First-principles data

Within DFT-PBEsol, PdAu in R-3m ((0001) biaxial strain, ε = +0.5%) is found to have a perpendicular strain ε⊥ along the (0001) normal of -0.529 %.

Within DFT-PBEsol, Sn2GeSi in R3m (-2% uniaxial strain along [0001]) is found to have an average volume per atom of 28.8 Å³/atom.